DFT results

Ge7Si (Amm2), neutral Ge vacancy (site 1 of 5), 32-atom cell, Si-rich by rSCAN (remark: doubtful: it includes the strain energy of another functional's geometry) => formation energy 3.60 eV
BeCdSeS (Pmm2), neutral F interstitial, 32-atom cell, from the pure elements by SevenNet-l3i5 (machine-learned potential) => formation energy -2.41 eV
monoclinic ordered Mg0.75Zn0.25O (No. 6), neutral Zn antisite on the Mg site (site 2 of 3), 32-atom cell, chemical potentials of the pure elements by PBEsol => formation energy 2.42 eV
orthorhombic LiLa4AuO8 (No. 65), neutral vacant La site (site 2 of 2), 28-atom cell, chemical potentials of the pure elements by PBEsol => formation energy 13.28 eV